DFT results

compound & space group & functional & theoretical band gap [eV] \\
\hline
Rb2B2S7 & C2/c, no. 15 & HSE06 hybrid DFT & 3.82 \\
AlCoCu2Sr2O7 & Ima2, no. 46 & HSE06 hybrid DFT & 3.31 \\
PdLiO2 & P-1, no. 2 & HSE06 hybrid DFT & 1.31 \\
Fe2PtGe & P4/mmm & HSE06 hybrid DFT & 0.00 \\
Na3P4 & R-3c, no. 167 & r2SCAN meta-GGA & 1.66 \\
TiMgSiO5 & Cc, no. 9 & r2SCAN meta-GGA & 3.45 \\
AcRbSiS4 & P2_1/m, no. 11 & HSE06 hybrid DFT & 3.94 \\
AgTlFr2I6 & Fm-3m, no. 225 & HSE06 hybrid DFT & 0.00 \\